| formula | symmetry | observed | theory | computed direct band gap [eV] |
|---|---|---|---|---|
| tristrontium aluminate | I4/mmm | Sr3Al2O6 (Pa-3): band gap = 6.3 eV | r²SCAN | 2.779 |